Computed values

Within HSE06, GaLaO5Sr2 (space group Fmmm, #69) is found to have a calculated smallest direct band-gap energy Eg,dir of 5.06 eV.
Within r²SCAN, Al2Pt6Si (space group P-62m, #189) is found to have a modulus of rigidity of 46 GPa and a Young's modulus E of 129 GPa.